gallium zinc oxide (amorphous, 1 Ga per 2 Zn), Zn atom (bonded to 4 O at 1.93 to 2.07 Å), defect-free quenched configuration #6; r²SCAN (remark: such values missed their lab check; a learned potential made the glass); quadrupole coupling C_Q of ⁶⁷Zn 21.1 MHz; field-gradient asymmetry η 0.28
180-degree domain wall lying in (110) in ferroelectric Pca21 Hf₀.₇₅Zr₀.₂₅O₂, a twin that exchanges a and b, by the operation (b,-a,-c), cations ordered with one Zr in each 12-atom cell; GGA-PBEsol (remark: not checked against measurements); change in polarization across the wall (with oxygen staying in its cation tetrahedron) 108.8 μC/cm²
gallium zinc oxide (amorphous, 5 Ga per 1 Zn), O atom (bonded to 3 Ga; 3.02 Å from the defect) at interstitial H (charge -1; as H on metal; nearest metals Ga at 1.6 Å, Ga at 2.6 Å, Ga at 2.7 Å, Ga at 2.8 Å and Zn at 2.9 Å); r²SCAN (remark: such values missed their lab check; a learned potential made the glass; usually not the lowest form at this charge); quadrupole coupling C_Q of ¹⁷O 5.55 MHz; field-gradient asymmetry η 0.61
Ta2C in P-3m1, Cl migration by the interstitial mechanism, at rest Cl takes a site of C and pushes that atom out, at the highest saddle for diffusion within the (001) plane, Cl next to 4 Ta and 1 C; r²SCAN; Bader charge of Cl -1.06 e; Bader volume of Cl 14.1 Å³
aqueous-phase rupture of the Si–O linkage by H₃PO₄ in titanium silicate modeled as the cluster SiF₃-OTi(OH)₃, microsolvated by 3 extra waters, 1 mol/L etchant, associative route; r2SCAN-D4/SMD//B3LYP-D4 (remark: this method missed its lab check; includes the metal's uptake of water; the metal may hold too few waters; forms with a further bridge, which can be much lower, were left out); Gibbs energy of the reactant complex relative to the separated reactants (25 °C) -2.0 kJ/mol; Gibbs energy of the first transition state relative to the separated reactants (Si-O forms, 25 °C) 9.2 kJ/mol; Gibbs energy of the first intermediate relative to the separated reactants (adduct, 25 °C) -16.2 kJ/mol; Gibbs energy of the second transition state relative to the separated reactants (2 H transfers, 25 °C) 22.6 kJ/mol; Gibbs energy of the second intermediate relative to the separated reactants (adduct, 25 °C) 14.5 kJ/mol; Gibbs energy of the product complex relative to the separated reactants (25 °C) 13.1 kJ/mol
B3 AlAs, Al_As, total magnetic moment 0 μB for q = +4 and 1 μB for q = +3; HISS (remark: one charge is never the lowest (negative U); such values missed their lab check); vertical emission energy if radiative (electron capture at charge +4) 1.48 eV; vertical photoionization energy (hole release from charge +4) 0.90 eV
amorphous SiO₂ with a surface OH density of 4.1 nm⁻², band of the Si-O stretch of OH bonded to Si (mixed with the Si-O stretch of O bonded to Hf and Si; the higher in wavenumber of 2 such; one mode per cell) at the reacting site after the step O-H* + O-HfCl3* → (O)2HfCl2* + HCl (earlier: HfCl4 binds at O-H and loses Cl as HCl), cell covering 1.5 square nanometres; GGA-PBEsol (remark: such values missed their lab check in r2SCAN+rVV10; one small patch, and a learned potential made the glass; the product may have lower forms); harmonic wavenumber 1014 cm-1
LaF₃ (0001), ligand transfer F* + SiBr(CH3)3 → Br* + SiF(CH3)3, which hands Br to a top La atom (originally bonded to 9 F), simulation cell with a 1.33 nm² cross-section parallel to the surface; HSE06-D3(BJ)//r2SCAN+rVV10 (remark: r2SCAN+rVV10 missed its lab check on barriers); activation barrier (from the adsorbed state) 0.74 eV; transition-state energy (relative to the separated reactants) -0.01 eV; reverse barrier (from the adsorbed products) 0.49 eV
In₃AlAs₄ in #215, Pt_In, chemically ordered alloy; DD-RSH-CAM; zero phonon line (hole capture at charge -1) 0.65 eV
ZrC in Fm-3m, Zn migration by the vacancy mechanism, on Zr's site, paired with a vacancy of Zr; optB86b-vdW on r2SCAN geometries (remark: the same calculation in r2SCAN missed its lab check; a lower path may be missing); activation energy of diffusion at a fixed vacancy concentration 1.47 eV
SiF₂I* dissociation to SiFI* + F* on the CoSi₂(110) surface exposing both Co and Si; rev-vdW-DF2 (remark: this method missed its lab check); activation barrier from the adsorbed reactant 0.86 eV
wurtzite ZnO in #186, Sn_Zn-Al_Zn pair, charge +1, Cs symmetry, local vibrational mode: the 5th highest of 7, in a phonon gap; r²SCAN (remark: its lab check passed, but had no case like this; the structure may be metastable in r2SCAN); harmonic wavenumber 329 cm-1
TiAlN₂ in #141, Cl bound to the N vacancy, Cl with 3 Al + 3 Ti + 2 N neighbours; r²SCAN (remark: not checked against measurements; the small cell strains the interstitial, raising its energy); binding energy of interstitial Cl to the vacancy (positive if they attract, without zero-point energy) 6.42 eV; binding energy of interstitial Cl to the vacancy (positive if they attract, with zero-point energy) 6.42 eV
the gas-phase protolysis MnCp2 + CH3SH → Mn(CH3S)Cp + CpH; transition-state theory with Eckart tunneling on ωB97M-V//ωB97X-D3(BJ) (remark: this method missed its lab check on rates; a ground state's spin is unsure); log10 of the rate constant in cm³ molecule⁻¹ s⁻¹ (100 °C, high-pressure limit) -18.6; log10 of the rate constant in cm³ molecule⁻¹ s⁻¹ (200 °C, high-pressure limit) -17.7; log10 of the rate constant in cm³ molecule⁻¹ s⁻¹ (300 °C, high-pressure limit) -17.1; log10 of the rate constant in cm³ molecule⁻¹ s⁻¹ (400 °C, high-pressure limit) -16.6
sapphire (Al₂O₃), Ag_Al, total magnetic moment 2 μB for q = 0 and 1 μB for q = -1; HISS (remark: this method missed its lab check); transition level above valence band (0/-1) 3.26 eV; transition level below conduction band (0/-1) 6.19 eV
a Ge dangling bond (backed by two O and one Ge) near the interface of GeO2 on Ge(001) (model 2), 1.1 Å into the amorphous GeO2 from interface 1, total charge 0, reaction: Ge-H + H2O → Ge-OH + H2; HISS (remark: one path at one site in one model; an end point may not be fully relaxed; more than one step, with one saddle converged; not checked against measurements); energy of the transition state relative to the neutral passivated site alone and H2O in the gas 1.55 eV
m-HfO₂, W_Hf-Al_Hf pair, charge -2, spin 3/2, about C1 symmetry, nucleus: W with 6 O at 2.02 to 2.23 Å, part of the defect and with the most spin; HSE (remark: transition-metal guests' couplings missed their lab check; the orbital term is left out, and may be large; the isotropic part lacks core polarization; in a test radical the isotropic part was over 25% off the all-electron value); axial ¹⁸³W hyperfine coupling b (A∥ = a + 2b) 1.77 MHz
amorphous In-Ga-Zn-O (In:Ga:Zn = 2:3:1), O atom (bonded to 1 Ga and 3 Zn; 3.35 Å from the defect) at an O vacancy (charge 0; the missing O was bonded to 2 Ga and 1 Zn; nearest metals Ga at 1.6 Å, Ga at 1.7 Å, Zn at 2.7 Å, Ga at 3.4 Å and Zn at 3.5 Å); r²SCAN (remark: such values missed their lab check; a learned potential made the glass; the sign means little, as η is near 1); quadrupole coupling C_Q of ¹⁷O -2.54 MHz; field-gradient asymmetry η 0.97
CH3C(CH2)CH3 adsorbed on Al-terminated θ-CuAl2(001) precovered with 2.7 (Cp) per nm², 1.83 nm² of surface per periodic cell; rev-vdW-DF2; longest C-C bond length within the adsorbate 1.50 Å
bilayer of ZrSSe (Se-Zr-S from the bottom) on ZrSSe (S-Zr-Se from the bottom) sliding from AbC AbC to AbC BcA stacking, sites labeled bottom to top, uppercase for anions and lowercase for cations; r2SCAN+rVV10 (remark: not checked against measurements); lattice constant (fixed at the lone layer's) 3.733 Å; magnitude of the electrostatic potential step across a lone ZrSSe layer on this lattice 0.072 V; interlayer binding energy (in AbC AbC stacking) 17.73 meV/Å²; sliding barrier (out of AbC AbC stacking) 29.67 meV per unit cell; sliding barrier per area (out of AbC AbC stacking) 2.458 meV/Å²; sliding barrier (out of AbC BcA stacking) 4.24 meV per unit cell
beta-Ga2O3 in C2/m, Re on Ga's site, charge +2, spin 1, on the Ga site with 6 O at a mean 2.00 Å, about C1 symmetry, nucleus: Re with 6 O at 1.88 to 2.05 Å, part of the defect and with the most spin; HSE; net spin on the atom (in its Voronoi cell) 1.506 electrons; net s spin on the atom (in its PAW sphere) 0.017 electrons; net p spin on the atom (in its PAW sphere) 0.014 electrons; net d spin on the atom (in its PAW sphere) 1.560 electrons
TiSi2 in P6222, C40 structure, in shear on (0001) along [01-10], other stresses relaxed; r²SCAN; lowest phonon frequency (of the zone-centre optical modes, negative if imaginary, at 23.5% shear strain) 1.25 THz
TaN(100) slab (cubic polymorph), initially bare, with F surface coverage of 5.2 atoms per square nanometre, reaction HF(g) → F(surface) + 1/2 H2(g), simulation cell with a 0.77 nm² cross-section parallel to the surface; r2SCAN+rVV10 (remark: not checked against measurements; r2SCAN+rVV10's magnetism here may be an artefact; the starting surface has a lower form); mean reaction energy (from zero up to this coverage) -2.06 eV
monoclinic ZrO2 in P21/c, Ni on Zr's site, net spin 2 μB at charge -2 and 1 μB at charge -3; DD-r2SCAN (remark: such values missed their lab check); vertical photoionization energy (electron release from charge -3) 1.68 eV
one Rh atom filling a monovacancy 2.3 Å beneath the Pd(111) surface; rev-vdW-DF2; height of Rh above the clean surface's top atoms -2.27 Å; displacement of Rh from the lattice site 0.01 Å; distance from Rh to the nearest Pd 2.73 Å; Bader charge of Rh 0.14 e; largest displacement of a host atom 0.03 Å
Langmuir–Hinshelwood step Mo(CH₂CHCH₂)₄* + O* → Mo(CH₂CHCH₂)₃* + CH₂CH(CH₂)O* on the (110) surface of Mo precovered with 9.1 O per nm², 1.75 nm² of surface per periodic cell; rev-vdW-DF2 (remark: this method missed its lab check on clean surfaces' barriers; the barrier may be far too high, as the path may not begin at the reactant's lowest pose; the path's real top is probably higher; only an estimate, as no saddle converged); activation barrier from the separately adsorbed reactants 2.70 eV
reaction ScCp2Cl* → Sc(cyclo[CCHCHCHCH])CpCl* + H* on Al/Sc-terminated Al3Sc(111) precovered with 10.3 H per nm², 2.03 nm² of surface per periodic cell; RPBE//rev-vdW-DF2 (remark: the reactant is unbound in this method, so this means little); activation barrier from the adsorbed reactant 1.58 eV
gaseous MnCp(CO)2(NH3), name: amminedicarbonyl(cyclopentadienyl)manganese; G0W0@ωB97X-D3(BJ)//ωB97X-D3(BJ) (remark: not checked against measurements); binding energy of occupied level 19 (counted from the highest, with levels of like energy grouped) 18.0 eV; binding energy of occupied level 20 (counted from the highest, with levels of like energy grouped) 18.0 eV; binding energy of occupied level 21 (counted from the highest, with levels of like energy grouped) 22.5 eV; binding energy of occupied level 22 (counted from the highest, with levels of like energy grouped) 26.9 eV; binding energy of occupied level 23 (counted from the highest, with levels of like energy grouped) 28.9 eV; binding energy of occupied level 24 (counted from the highest, with levels of like energy grouped) 33.1 eV
hydrolysis of the Ge–O bond of Ge(OH)₃-OSiH₃ (a cluster model of SiGe oxide) in aqueous solution, 2 additional explicit water molecules, pure water, associative mechanism; ωB97M-V/C-PCM//B3LYP-D4 (remark: this method missed its lab check; in ωB97M-V/SMD it lies below a neighboring minimum, so is no barrier from that side); Gibbs energy of the first transition state relative to the separated reactants (Ge-O forms, 25 °C) 19.7 kJ/mol; Gibbs energy of the second transition state relative to the separated reactants (2 H transfers, 25 °C) 61.5 kJ/mol; Gibbs energy of the fourth transition state relative to the separated reactants (Ge-O breaks, 25 °C) 39.2 kJ/mol
amorphous HfO₂ film on amorphous Al₂O₃, O atom (bonded to 4 Hf at 2.02 to 2.80 Å; 6.0 Å from the defect's centre; 5.5 Å into the amorphous HfO2 from the interface) at an O vacancy (charge -2; 0.5 Å into the amorphous HfO2 from the interface) in a stack; PBEsol ΔSCF on HSE06 geometries (remark: atoms' shifts narrowly missed their lab check; one small model of the interface; includes a wider rearrangement of the stack); core-level O 1s binding-energy shift (relative to the mean line inside the amorphous HfO2 without the defect) -0.93 eV; initial-state part of the O 1s shift (relative to the mean line inside the amorphous HfO2 without the defect) -0.77 eV; final-state (screening) part of the O 1s shift (relative to the mean line inside the amorphous HfO2 without the defect) -0.16 eV
indium gallium oxide (amorphous, 2 In per 1 Ga), Ga atom (neighbours O at 1.86, 1.88, 2.00 and 2.01 Å; H at 1.90 Å; nearest metal In at 3.17 Å; 1.9 Å from the defect) at an O vacancy holding one H (charge +1; as H on metal; the missing O was bonded to 2 In and 1 Ga; nearest metals Ga at 2.0 Å, In at 2.1 Å, In at 2.2 Å, In at 3.4 Å and In at 3.6 Å); r²SCAN (remark: not checked against measurements; a learned potential made the glass; includes a lasting rearrangement of the glass; without the cell's charged background, about 0.2 eV higher per unit of positive charge; with the core hole its sign may differ); initial-state Ga 1s binding-energy shift (relative to its element's mean in the defect-free film) 0.63 eV; initial-state Ga 1s binding-energy shift (relative to the same atom without the defect) 0.49 eV
WS₂ multilayer of 5 layers stacked AbA/BaB/CbC/BcB/CbC from the bottom up, sites labeled bottom to top, uppercase for anions and lowercase for cations; optB86b-vdW (remark: not checked against measurements; this method probably binds layers somewhat too strongly); interlayer binding energy (per interface) 25.33 meV/Å²